Computed values

r²SCAN predicts that a Zn atom (bonded to 5 O; 3.91 Å from the defect) at an O vacancy (charge 0; the missing O was bonded to 4 Zn; nearest metals Zn at 1.5 Å, Zn at 1.8 Å, Zn at 2.0 Å, Zn at 2.4 Å and Zn at 3.2 Å) in non-crystalline In-Zn oxide of metal composition In:Zn = 1:5 (remark: such values missed their lab check; a learned potential made the glass) has a ⁶⁷Zn quadrupolar coupling constant C_Q of 14.9 MHz and a quadrupolar asymmetry of 0.81.